Simulation summary

## SrCu₉Sn₄ (I4/mcm)
r2SCAN meta-GGA results
intraband plasma frequency: 3.05 eV
√⟨v_F²⟩: 5.71 ×10⁵ m/s
electrical resistivity times electron MFP: 31.9 ×10⁻¹⁶ Ω m²
minimum plasma energy ħω_p: 2.71 eV
ħω_p (max): 3.21 eV
ρλ along the most favorable axis: 28.8 ×10⁻¹⁶ Ω m²

## Ba2Pt3AgGa4 (P-4m2)
r2SCAN meta-GGA results
intraband plasma frequency: 3.89 eV
√⟨v_F²⟩: 4.77 ×10⁵ m/s
electrical resistivity times electron MFP: 16.3 ×10⁻¹⁶ Ω m²
minimum plasma energy ħω_p: 2.53 eV
ħω_p (max): 4.41 eV
ρλ along the most favorable axis: 12.5 ×10⁻¹⁶ Ω m²

## AgCu₂TeS (P2₁/m)
r2SCAN meta-GGA results
intraband plasma frequency: 2.71 eV
√⟨v_F²⟩: 3.30 ×10⁵ m/s
electrical resistivity times electron MFP: 24.2 ×10⁻¹⁶ Ω m²
minimum plasma energy ħω_p: 1.80 eV
ħω_p (max): 3.19 eV
ρλ along the most favorable axis: 17.3 ×10⁻¹⁶ Ω m²

## ordered La₃Sn₀.₅Ge₀.₅ (P4/mmm)
r2SCAN meta-GGA results
intraband plasma frequency: 4.10 eV
√⟨v_F²⟩: 3.81 ×10⁵ m/s
electrical resistivity times electron MFP: 11.8 ×10⁻¹⁶ Ω m²
minimum plasma energy ħω_p: 4.03 eV
ħω_p (max): 4.13 eV
ρλ along the most favorable axis: 11.5 ×10⁻¹⁶ Ω m²

## Mg₇Ag₂Zn₂ (Imm2)
r2SCAN meta-GGA results
intraband plasma frequency: 6.27 eV
√⟨v_F²⟩: 9.33 ×10⁵ m/s
electrical resistivity times electron MFP: 12.4 ×10⁻¹⁶ Ω m²
minimum plasma energy ħω_p: 6.08 eV
ħω_p (max): 6.36 eV
ρλ along the most favorable axis: 12.1 ×10⁻¹⁶ Ω m²

## Ti₄NbPd₃ (P4/mmm)
r2SCAN meta-GGA results
intraband plasma frequency: 2.98 eV
√⟨v_F²⟩: 2.57 ×10⁵ m/s
electrical resistivity times electron MFP: 15.5 ×10⁻¹⁶ Ω m²
minimum plasma energy ħω_p: 2.18 eV
ħω_p (max): 3.31 eV
ρλ along the most favorable axis: 12.7 ×10⁻¹⁶ Ω m²

## MgOs₃B₄ (Cmcm)
r2SCAN meta-GGA results
intraband plasma frequency: 3.60 eV
√⟨v_F²⟩: 4.34 ×10⁵ m/s
electrical resistivity times electron MFP: 17.4 ×10⁻¹⁶ Ω m²
minimum plasma energy ħω_p: 1.90 eV
ħω_p (max): 4.81 eV
ρλ along the most favorable axis: 10.8 ×10⁻¹⁶ Ω m²

## SrRhGa₁₁ (C2/m)
r2SCAN meta-GGA results
intraband plasma frequency: 5.04 eV
√⟨v_F²⟩: 7.59 ×10⁵ m/s
electrical resistivity times electron MFP: 16.0 ×10⁻¹⁶ Ω m²
minimum plasma energy ħω_p: 4.17 eV
ħω_p (max): 5.92 eV
ρλ along the most favorable axis: 12.4 ×10⁻¹⁶ Ω m²